Compound	Symmetry	System	Theory	Result
ordered ReSTe0.5Se0.5	Imm2	1/1 superlattice	PBEsol	ΔH_f -0.46 eV/atom
Y2TaNbO8	I-4	1 + 1 superlattice	SevenNet-0 (machine-learned potential)	highest zone-center phonon frequency of the computed cell 781.4 cm-1
TaMoRu2Si2	Pmm2	1/1 superlattice	PET-OMat-S (machine-learned potential)	ΔH_f -0.42 eV/atom
ScNiZn	Imma	-	MACE-MPA-0 (machine-learned potential)	bulk modulus B_0 101 GPa